La2PdPtGa2N2 (P21/m), 2 + 2 superlattice by PBEsol => calculated band gap 0.00 eV
Li2LaBiSe4 (P2/m) by HSE06 => calculated band gap 2.01 eV
LiMgYAg (F-43m), 1 + 1 superlattice by MS2 => calculated band gap 0.00 eV
LaFI2, nanosheet, bilayer, one layer rotated by 180°, I directly above F by r²SCAN+D3(BJ) => calculated band gap 3.07 eV